Calculations on Ag3PuCl8 (C2/m, monoclinic) with r2SCAN+rVV10 yield a worst-axis resistivity scaling figure of merit ρ_0 × λ of 213 ×10⁻¹⁶ Ω m² and a charge-current spin polarization P_j of 100 %. With r2SCAN, we obtain for Mg2Pd5Zn5 (C2/m) a worst-axis resistivity scaling figure of merit ρ_0 × λ of 16.7 ×10⁻¹⁶ Ω m². Calculations on Ni2BiS (Pmma, orthorhombic) with r2SCAN+rVV10 yield a worst-axis resistivity scaling figure of merit ρ_0 × λ of 41.7 ×10⁻¹⁶ Ω m². Calculations on EuMg2Si2 (I4/mmm, tetragonal) with r2SCAN yield a worst-axis resistivity scaling figure of merit ρ_0 × λ of 29.7 ×10⁻¹⁶ Ω m² and a charge-current spin polarization P_j of 32 %.